First-principles data

formula; symmetry; theory; calculated lowest direct bandgap [eV]
CdZnSn2O6; R3; HSE06@PBE; 2.716